First-principles data

formula  symmetry  case  experimental value  functional  result
Fr<sub>3</sub>NaMn<sub>2</sub>Cl<sub>8</sub>  P-3m1  -  -  r²SCAN+U+rVV10  electrons per atom (filled shells, Mn 3d) 5.2; band centre from the valence band top (filled shells, Mn 3d) -2.31 eV; electrons per atom (filled shells, Cl 3p) 5.7; band centre from the valence band top (filled shells, Cl 3p) -1.72 eV
LaScGe<sub>2</sub>O<sub>7</sub>  C2  -  -  HSE06  calculated least direct gap 5.77 eV; calculated band gap with spin-orbit coupling 5.77 eV
Na<sub>2</sub>CaHfSe<sub>4</sub>  P2/m  -  -  r2SCAN  field gradient Vzz (Ca) 0.91 ×10²¹ V/m²; field gradient's asymmetry (Ca) 0.74; quadrupole coupling size (Ca) 0.897 MHz; highest NQR line (Ca) 0.181 MHz; field gradient Vzz (Hf) -15.7 ×10²¹ V/m²; field gradient's asymmetry (Hf) 0.16
SrPdP<sub>2</sub>  Cmcm  -  -  r2SCAN  plasma frequency 4.54 eV; rms Fermi velocity 7.23 ×10⁵ m/s; resistivity times mean free path 18.6 ×10⁻¹⁶ Ω m²; lowest plasma frequency 2.52 eV; highest plasma frequency 5.89 eV; resistivity times mean free path along best axis 12.7 ×10⁻¹⁶ Ω m²
Pd<sub>2</sub>AuSn<sub>2</sub>  P3m1  tin-119 Mössbauer spectra  -  r2SCAN  mean isomer shift against CaSnO3 or SnO2 1.98 mm/s
La3NiCu3  C2/m  -  -  r2SCAN  plasma frequency 2.33 eV; rms Fermi velocity 2.77 ×10⁵ m/s; resistivity times mean free path 27.3 ×10⁻¹⁶ Ω m²; lowest plasma frequency 1.86 eV; highest plasma frequency 2.92 eV; resistivity times mean free path along best axis 18.0 ×10⁻¹⁶ Ω m²
ReP<sub>3</sub>  Pnma  -  ReP3 (phase not stated): density = 7.3 g/cm³ (pycnometer)  r2SCAN  energy above hull 13 meV/atom; cohesive energy 4.84 eV/atom; density 7.47 g/cm³; formation energy with spin-orbit coupling -0.389 eV/atom
Ba<sub>2</sub>Rh<sub>2</sub>Ga<sub>3</sub>  C2/m  -  -  r2SCAN  mean Bader basin volume (Ba) 27.5 Å³; mean Bader basin volume (Rh) 23.3 Å³; mean Bader basin volume (Ga) 19.8 Å³
MgSn<sub>2</sub>Se<sub>4</sub>  C2/m  -  -  r²SCAN + spin-orbit coupling  valence spin splitting 0.00 meV; valence spin splitting coefficient α 0.00 eV Å; conduction spin splitting 0.00 meV; conduction spin splitting coefficient α 0.00 eV Å
TlAlSe<sub>2</sub>  I4/mcm  -  -  r²SCAN+rVV10 shifted to the HSE06 gap  calculated onset above band gap 0.88 eV; onset of direct absorption at 10 per μm 2.82 eV; direct absorption at 589 nm 2.1 per μm; efficiency of an ideal solar cell 0.5 μm thick by direct absorption 12.2 %
Ce3AmZr4O14  R-3m, No. 166  -  -  r²SCAN+U  mean electron effective mass 17.00 electron masses
Sr2ZnIn  P4/mmm  -  -  r2SCAN  quadrupole coupling size (Zn) 3.22 MHz; highest NQR line (Zn) 0.967 MHz; field gradient Vzz (In) 7.43 ×10²¹ V/m²; field gradient's asymmetry (In) 0.00; quadrupole coupling size (In) 139 MHz; highest NQR line (In) 23.1 MHz
Cs<sub>3</sub>LaBi<sub>2</sub>Se<sub>6</sub>  C2/m  -  -  r²SCAN shifted to the HSE06 gap + spin-orbit coupling  calculated onset above band gap 0.13 eV; onset of direct absorption at 10 per μm 2.30 eV; direct absorption at 589 nm 0.52 per μm; efficiency of an ideal solar cell 0.5 μm thick by direct absorption 19.2 %
Ga<sub>3</sub>Sn  I4/mmm  -  -  r2SCAN  states at Fermi level with spin-orbit coupling 0.41 per eV per atom
Zr<sub>2</sub>CoGe  P2<sub>1</sub>/m  -  -  r2SCAN  volume 17.9 Å³ per atom
TaCoRhPd  Pmmm  -  -  r2SCAN  mean Bader charge (Ta) 1.48 e; mean Bader charge (Co) -0.04 e; mean Bader charge (Rh) -0.74 e; mean Bader charge (Pd) -0.70 e